DFT results

## C₁₈H₁₄N₂ (space group C2/c)
r²SCAN+rVV10 results
energy of formation: 0.06 eV per atom

## LaCeH₂Se₂ (space group P-6m2)
DFT (r2SCAN) results
energy of formation: -1.71 eV per atom

## Ni2Te2BrCl (space group Pmm2)
r²SCAN+rVV10 results
energy of formation: -0.46 eV per atom

## FeCoP2 (space group P21/m)
DFT (r2SCAN) results
energy of formation: -0.47 eV per atom

## BaCoAs₂ (space group Fmm2)
DFT (r2SCAN) results
energy of formation: -0.71 eV per atom

## Sr2Ca2Pd15 (space group R-3m)
DFT (r2SCAN) results
energy of formation: -0.44 eV per atom

## LaPd₄As₂ (space group P4₂/mnm)
DFT (r2SCAN) results
energy of formation: -0.83 eV per atom

## HgFeBrF4 (space group C2/m)
r²SCAN+U+rVV10 results
energy of formation: -1.84 eV per atom

## Co₂MnNb₄Se₁₂ (space group C2/m)
r²SCAN+rVV10 results
energy of formation: -0.81 eV per atom

## FeTiTe₂ (space group Pmna)
r²SCAN+rVV10 results
energy of formation: -0.52 eV per atom

## BaScSi (space group P4/nmm)
DFT (r2SCAN) results
energy of formation: -0.56 eV per atom

## Tl₄Y₃ScS₈ (space group R-3m)
r²SCAN+rVV10 results
energy of formation: -1.70 eV per atom

## Rb2PtAs2S6 (space group P-3)
r²SCAN+rVV10 results
energy of formation: -0.68 eV per atom

## Au₃O₄ (space group P2₁/c)
DFT (r2SCAN) results
energy of formation: -0.09 eV per atom

## Ca₂Cu₇Al₃ (space group P2/m)
DFT (r2SCAN) results
energy of formation: -0.26 eV per atom

## MgGaAl2 (space group P4/mmm)
DFT (r2SCAN) results
energy of formation: 0.00 eV per atom